{"formula": "ScRh2In", "sg": "P4/mmm", "xc": "r2SCAN meta-GGA", "optical absorption per unit volume of a small spherical particle in water between 400 and 700 nm [μm²/μm³]": 15, "optical absorption per unit volume of a small spherical particle in water between 700 and 1350 nm [μm²/μm³]": 4.4}
{"formula": "BiBO₃", "sg": "R3m", "xc": "r2SCAN meta-GGA", "average Bader volume of Bi [Å^3]": 18.4, "average Bader volume of B [Å^3]": 1.6, "average Bader volume of O [Å^3]": 13.9}